Calculated properties

crystal & system & functional & remark & thermochemical reaction threshold ΔE(0 K) [eV] \\
\hline
gas-phase dissociative ionization e⁻ + SbCl2(OMe) → SbCl2 + OCH3⁺ (rearranged) + 2 e⁻ & - & PBE0-D3(BJ)//ωB97X-D3(BJ) & not checked against measurements & 10.29 \\
gas-phase ion-pair formation e⁻ + TiMeCl2 → TiMeCl⁺ + Cl⁻ + e⁻ & - & B2GP-PLYP-D3(BJ)//ωB97X-D3(BJ) & not checked against measurements & 8.66 \\
gas-phase dissociative ionization e⁻ + AsCl2(NEt2) → AsCl(NEt2)⁺ + Cl + 2 e⁻ & - & PBE0-D3(BJ)//ωB97X-D3(BJ) & not checked against measurements & 9.95 \\
ZrCl(NH2)2⁻ + NH2 channel of dissociative attachment to ZrCl(NH2)3 in the gas phase & - & CCSD(T)//ωB97X-D3(BJ) & not checked against measurements & 3.63 \\
gas-phase dissociative ionization e⁻ + ZnMe(NHtBu) → ZnMe + NHtBu⁺ (rearranged) + 2 e⁻ & - & r2SCAN-D4//ωB97X-D3(BJ) & not checked against measurements & 8.21 \\
gas-phase dissociative ionization e⁻ + tBuCOOH → (CH3)2CC(O)OH + CH3⁺ + 2 e⁻ & parent molecule: pivalic acid & ωB97M-V//ωB97X-D3(BJ) & - & 13.04 \\
gas-phase dissociative ionization e⁻ + InMe3(PMe3) → InMe2(PMe3)⁺ + CH3 + 2 e⁻ & - & ωB97M-V//ωB97X-D3(BJ) & not checked against measurements & 7.60 \\
the gas-phase ion-pair formation e⁻ + SiF3O → SiF3⁺ + O⁻ + e⁻ & - & PBE0-D3(BJ)//ωB97X-D3(BJ) & not checked against measurements & 12.67 \\
gas-phase dissociative ionization e⁻ + CaMe → Ca + CH3⁺ + 2 e⁻ & - & CCSD(T)//ωB97X-D3(BJ) & not checked against measurements & 11.20 \\
the gas-phase dissociative electron attachment e⁻ + InHMeCl → InMeCl + H⁻ & - & CCSD(T)//ωB97X-D3(BJ) & not checked against measurements & 2.18 \\
reaction CHCl2I(g) + e⁻ → CHClI⁺(g) + Cl(g) + 2e⁻ & - & ωB97M-V//ωB97X-D3(BJ) & - & 11.15 \\
gas-phase electron-impact dissociative ionization Ru(CO)3(OH2) + e⁻ → CO⁺ + Ru(CO)2(OH2) + 2e⁻ & - & ωB97M-V//ωB97X-D3(BJ) & not checked against measurements & 15.66 \\
the gas-phase dissociative ionization e⁻ + MoCpH(CO)2 → MoH(CO)2 + Cp⁺ + 2 e⁻ & - & r2SCAN-D4//ωB97X-D3(BJ) & not checked against measurements; a ground state's spin is unsure & 12.29 \\
the gas-phase dissociative ionization e⁻ + BBr3(NCMe) → BBr2(NCMe)⁺ + Br + 2 e⁻ & NCMe: acetonitrile & ωB97M-V//ωB97X-D3(BJ) & not checked against measurements & 9.21 \\
gas-phase dissociative electron attachment e⁻ + CH2=C=O → CHCO⁻ + H & parent molecule: ketene & r2SCAN-D4//ωB97X-D3(BJ) & not checked against measurements & 2.21 \\
Co(CO)2⁻ + SiH3 channel of dissociative attachment to Co(SiH3)(CO)2 in the gas phase & - & ωB97M-V//ωB97X-D3(BJ) & not checked against measurements; a ground state's spin is unsure; spin-contaminated & 1.29 \\
gas-phase dissociative ionization e⁻ + ZnEt(NMe2) → ZnEt⁺ + NMe2 + 2 e⁻ & - & PBE0-D3(BJ)//ωB97X-D3(BJ) & not checked against measurements & 9.73 \\
gas-phase dissociative electron attachment e⁻ + SbH2Me → SbH2⁻ + CH3 & - & B2GP-PLYP-D3(BJ)//ωB97X-D3(BJ) & not checked against measurements & 1.08 \\
the gas-phase dissociative ionization e⁻ + AlCl(NH3) → AlCl + NH3⁺ + 2 e⁻ & - & r2SCAN-D4//ωB97X-D3(BJ) & not checked against measurements & 10.44 \\
gas-phase dissociative electron attachment e⁻ + Sb(iPr)Cl2 → SbCl2⁻ + iPr & - & B2GP-PLYP-D3(BJ)//ωB97X-D3(BJ) & not checked against measurements; a ground state's spin is unsure & 0.46 \\
gas-phase dissociative ionization e⁻ + ZnMe(iPr) → Zn(iPr)⁺ + CH3 + 2 e⁻ & - & B2GP-PLYP-D3(BJ)//ωB97X-D3(BJ) & not checked against measurements & 9.62 \\
the gas-phase ion-pair formation e⁻ + IrI2 → IrI⁺ + I⁻ + e⁻ & - & CCSD(T)//ωB97X-D3(BJ) & not checked against measurements & 8.31 \\
the gas-phase dissociative ionization e⁻ + ReO2F3 → ReO2F2 + F⁺ + 2 e⁻ & - & ωB97M-V//ωB97X-D3(BJ) & not checked against measurements & 21.41 \\
the gas-phase dissociative electron attachment e⁻ + AlH2(OH2) → AlH(OH2) + H⁻ & - & ωB97M-V//ωB97X-D3(BJ) & not checked against measurements; a structure keeps a stray imaginary mode & 1.38 \\